DFT results

Calculations on K$_{4}$Y$_{3}$ScS$_{8}$ (R$\bar{3}$m) with r2SCAN+rVV10 yield an average K Bader charge of 0.80 e, an average Y Bader charge of 2.03 e, an average Sc Bader charge of 1.91 e and an average S Bader charge of -1.40 e.

With r²SCAN, we obtain for La4InAl3 (R-3m) an average La Bader charge of 1.13 e, an average In Bader charge of -1.09 e and an average Al Bader charge of -1.14 e.

Calculations on La$_{2}$CdIrO$_{6}$ (P2$_{1}$/c) with r²SCAN yield an average La Bader charge of 2.16 e, an average Cd Bader charge of 1.29 e, an average Ir Bader charge of 1.71 e and an average O Bader charge of -1.22 e.

Calculations on FrZnI$_{3}$ (Cmc2$_{1}$) with r2SCAN+rVV10 yield an average Fr Bader charge of 0.84 e, an average Zn Bader charge of 0.80 e and an average I Bader charge of -0.55 e.

With r²SCAN, we obtain for CaMgAu$_{4}$ (P6/mmm) an average Ca Bader charge of 1.48 e, an average Mg Bader charge of 1.61 e and an average Au Bader charge of -0.77 e.

With r²SCAN, we obtain for ErMg (Pm-3m) an average Er Bader charge of 0.68 e and an average Mg Bader charge of -0.68 e.

With r2SCAN+rVV10, we obtain for Rb$_{2}$ZrI$_{4}$Br$_{2}$ (I4/mmm) an average Rb Bader charge of 0.87 e, an average Zr Bader charge of 2.13 e, an average I Bader charge of -0.63 e and an average Br Bader charge of -0.66 e.

With r²SCAN, we obtain for Ca$_{2}$AgCoN$_{2}$ (Pmmm) an average Ag Bader charge of 0.12 e, an average Ca Bader charge of 1.44 e, an average Co Bader charge of 0.18 e and an average N Bader charge of -1.59 e.

With r2SCAN+rVV10, we obtain for CuZrTe$_{2}$ (P2$_{1}$/m) an average Cu Bader charge of 0.14 e, an average Zr Bader charge of 1.55 e and an average Te Bader charge of -0.85 e.

With r2SCAN+rVV10, we obtain for Ba$_{4}$SrLa$_{3}$Te$_{8}$ (R$\bar{3}$m) an average Ba Bader charge of 1.31 e, an average Sr Bader charge of 1.45 e, an average La Bader charge of 1.62 e and an average Te Bader charge of -1.44 e.

Calculations on gamma-brass Au$_{5}$Cd$_{8}$ with r²SCAN yield an average Au Bader charge of -0.59 e and an average Cd Bader charge of 0.37 e.

With r²SCAN, we obtain for Sm$_{5}$Ir$_{3}$ (P4/ncc) an average Sm Bader charge of 1.32 e and an average Ir Bader charge of -2.20 e.

With r2SCAN+U, we obtain for NaBaFeAmO$_{6}$ (F$\bar{4}$3m) an average Na Bader charge of 0.91 e, an average Ba Bader charge of 1.60 e, an average Fe Bader charge of 1.96 e, an average Am Bader charge of 2.46 e and an average O Bader charge of -1.15 e.

Calculations on La$_{9}$Rh$_{4}$Ir$_{2}$ (P$\bar{3}$c1) with r²SCAN yield an average La Bader charge of 1.19 e, an average Rh Bader charge of -1.71 e and an average Ir Bader charge of -1.93 e.

With r²SCAN, we obtain for NiIrSi$_{2}$ (Pmc2$_{1}$) an average Ni Bader charge of -0.43 e, an average Ir Bader charge of -1.37 e and an average Si Bader charge of 0.90 e.

Calculations on Cs$_{2}$NiO$_{2}$ (I4/mmm) with r2SCAN+U+rVV10 yield an average Cs Bader charge of 0.82 e, an average Ni Bader charge of 0.74 e and an average O Bader charge of -1.19 e.